Simulation summary

| formula | symmetry | case | measured | theory | remark | result |
|---|---|---|---|---|---|---|
| GeNi2Zn3 | No. 227 | - | - | revTPSS | - | formation energy -0.26 eV/atom |
| AgCuGeHgS4 | No. 82 | - | - | r2SCAN+rVV10 | - | net magnetic moment 0.00 μB/atom |
| CaPd6Sc5 | No. 65 | - | - | r²SCAN | - | formation energy -0.86 eV/atom |
| Ga2O6Sr3 | No. 4 | - | - | HSE06 | - | calculated band gap 4.71 eV |
| Al4CuGd | No. 63 | - | - | r²SCAN | - | calculated band gap 0.00 eV |
| Al2Cu2S3Se | No. 5 | - | - | r²SCAN | no self-trapped carrier was found | hole self-trapping energy 0.00 eV |
| N4ScTi3 | No. 65 | - | - | r2SCAN, at 300 K with vibrations | - | volume at 300 K with vibrations by r2SCAN 9.99 Å³ per atom |
| stannite Cu2SiTe4Zn | - | - | band gap 1.47 eV (tetragonal), band gap 1.47 eV (stannite, 300 K, direct) | HSE06 | - | calculated least direct gap 1.15 eV; calculated band gap with spin-orbit coupling 0.81 eV |
| Zr2N | P42/mnm | (111) surface | - | PBEsol | - | surface energy 2.16 J/m2 |
| Ga15NiO48Si16 | No. 157 | - | - | r²SCAN | - | shear modulus 77 GPa; Young's modulus 198 GPa |
| Cu3Ga5Lu2(103) | No. 115 | - | - | the study of adsorption in HSE06 (starting from r2SCAN's structures) | on one of two sides that nearly tie | adsorption energy of S by HSE06 -2.10 eV |
| Eu3InO(110) | No. 221 | - | - | r2SCAN+rVV10 | - | work function 2.39 eV |
| Pt7Rh16Sc | No. 8 | - | - | r²SCAN | - | volume 14.3 Å³/atom |
| Tb2Te3 | Fddd | (001) surface | - | the study of adsorption in HSE06+D4 (starting from r2SCAN+rVV10's structures) | - | adsorption energy of S by HSE06+D4 -0.29 eV |
| AlGa2Ti2(121) | No. 83 | - | - | r2SCAN+rVV10 | - | work function 4.48 eV |
| AlIn2P3 | No. 119 | - | - | HSE06 | - | volume 23.8 Å³/atom |